Calculated properties

As4O7S (P-1), at 4.5 GPa by r2SCAN+D3(BJ) → calculated direct gap Eg,dir 3.050 eV